Q: What does r2SCAN+D3(BJ) give for a two-dimensional structure of MoSTe (space group R3m) (2 layers thick)?
A: The average nearest-neighbor distance ⟨d_NN⟩ is 2.520 Å, the geometric thickness (center to center of the outermost atoms) is 9.930 Å and the average layer spacing d_avg is 6.576 Å.